Simulation summary

CeAg2Ge2 (cerium silver germanide) (space group I4/mmm) by AM05 (remark: doubtful) => electronic density of states near the Fermi level (within about 0.2 eV) 1.484 states/eV per atom, spin polarisation near the Fermi level 78.47 %
InAlSb2 (space group P-4m2) by r2SCAN+D3(BJ) => softest optical mode frequency at q = 0 (negative if unstable) 51.15 cm⁻¹
Cs-K compound CsK (space group Pm-3m), biaxially strained by -2% in the (001) plane by WC => calculated bandgap energy 0.0 eV
SiGe (space group P3m1), ε_biax = +1.5% in the (0001) plane, all other strains zero by DFT-PBEsol => softest optical mode frequency at q = 0 (negative if unstable) 70.14 cm⁻¹
Zr2HfSiO8 (space group Cmmm) by SevenNet-l3i5 (machine-learned potential) => atomic volume 12 Å³/atom
CsSnIBr2 (space group P4/mmm), ε_[110] = -1%, uniaxial by DFT (LDA) => energy relative to the unstrained structure 0.268 meV per atom, longitudinal stress in uniaxial tension (+) or compression (−) -0.228 GPa
Pb3ZrTi2O9 (lead zirconium titanium oxide) (space group Cmmm) by MACE-MPA-0 (machine-learned potential) => formation energy per atom -2.5 eV/atom
B2 CoAl by SCAN => atomic volume 11 Å³/atom